Crystal  Symmetry  Case  Functional  Remark  Energy relative to the R-3m ordering with 40% unlike pairs [meV per atom]
As₂BrCa₄H  R3m  R3m chemical order, 30% hetero-pairs  PET-OMat-S (machine-learned potential)  doubtful: the cell's symmetry or starting geometry may have kept it from a lower structure  100.6
Bi₂S₄Sr  R3m  R3m chemical order, 10% hetero-pairs  r²SCAN  doubtful: it includes the strain energy of another functional's geometry  127.1